rhombohedral Pb₄P₂S₅Te₂ in R3̄m, #166; DFT (LDA); volume 24.0 Å³/atom
BP in P63/mmc; DFT (LDA); bulk modulus B 74 GPa; vs measured: BP (diamond-like, F-43m): bulk modulus = 174 GPa
orthorhombic CaGe₂ in Cmmm, #65; PBE+D3(BJ); N(E) within ~0.2 eV of E_F 0.420 states/eV per atom
BaSrMg4P4 in P-3m1; GLLB-SC; CBM effective mass 0.55 m0
PbMgSeTe in P3m1, at 4.5 GPa; DFT-PBEsol; lattice parameter along the a axis 4.098 Å; c-axis length 8.364 Å; theoretical density 5.979 g/cc; nearest-neighbor distance averaged over all atoms 2.670 Å; shortest bond length from Pb to its first coordination sphere 2.948 Å; first-shell Pb bond distance (max.) 3.090 Å
Tl2CdSnTe4 in I-42m, +1.5% uniaxial strain along [110], other dimensions held; DFT (LDA); directional harmonic mean hole mass ⟨1/m_h*⟩⁻¹ 0.471 m0
monoclinic Ga₄In₄P₅As₃ in Cm, #8; SevenNet-l3i5 (machine-learned potential); minimum optical phonon frequency ω_min at the Γ point (imaginary modes negative) 65.68 cm-1
cubic TiYO₃ in Pm3̄m, #221; DFT (LDA); N(E) within ~0.2 eV of E_F 0.365 states/eV per atom